Computed values

Q: What does HSE06 give for the complex formed by a C-on-O substitution and a Mg-on-Hf substitution (C_O–Mg_Hf) in monoclinic HfO₂ (charge +1, spin 1/2, on the O site with 3 Hf at a mean 2.08 Å, about C1 symmetry, nucleus: Hf with 7 O at 2.01 to 2.27 Å and 1 C at 2.66 Å, 2.66 Å from the atom with the most spin) (remark: the isotropic part lacks core polarization)?
A: The isotropic hyperfine coupling constant of ¹⁷⁷Hf is 22.5 MHz and the dipolar ¹⁷⁷Hf hyperfine coupling constant T (A∥ = a_iso + 2T) is 1.19 MHz.